Simulation summary

Task: estimate the rev-vdW-DF2 result for the reaction Ti(N(CH3)2)2Cl2* + H* → Ti(N(CH3)2)Cl2* + HN(CH3)2* on Si-terminated C54-TiSi2(111).
Answer: TS Ti···N distance (bond cleavage) 3.79 angstrom, N–H distance in the transition state, forming bond 1.45 angstrom, magnitude of the imaginary frequency at the transition state in the rigid-slab approximation 1251 1/cm, net Bader charge on the adsorbate in the activated complex -0.87 e and ΔZPE‡ (forward) -0.08 eV

Q: What does DD-r2SCAN give for O on N's site next to a vacancy of N in wurtzite AlN [P63mc] (in its lowest form at each charge) (remark: the pair may not be bound; not checked against measurements)?
A: The defect relaxation volume in charge state +2 at E_F = E_VBM is -0.8 Å3, the relaxation volume in charge state +2 with the Fermi level at the conduction band minimum is 13.3 Å3, the rate of change of the formation energy with equibiaxial tensile strain in (001), charge +2, Fermi level at the top of the valence band is 199 meV/%, the strain derivative of the defect formation energy for uniaxial stress along [100] (tensile strain positive), charge state +2, E_F at the VBM, minimum over defect orientations is 64 meV/% and the maximum strain derivative of the defect formation energy over orientations, uniaxial tension along [100], charge state +2, Fermi level at the VBM is 80 meV/%.